## the gas-phase abstraction Si(CH3)3(N(CH3)2) + Cl → Si(CH3)3(N(CH2)(CH3)) + HCl
ωB97X-D3(BJ) results
length of the newly formed Cl–H bond in the second product: 1.28 angstrom
Mayer bond order of the new Cl-H bond in the second product: 0.99
Hirshfeld charge at the Cl center of the second product: -0.13 e